DFT results

We ran r2SCAN on rhombohedral ClLi3Nb2S4 (R-3m) and found that its elastic shear modulus is 53.9 GPa and its Young modulus is 131 GPa. When Cs2Zn3TeS3 (Cc) is calculated with DD-r2SCANH with spin-orbit coupling, the computed E_gap is 4.3 eV. When ScCoSi2 (Pnma) is calculated with PBE, the volume per atom is 14 Å3/atom. When orthorhombic NiSn6Y2 (Cmmm) is calculated with r2SCAN, the E_form is -0.5 eV atom⁻¹.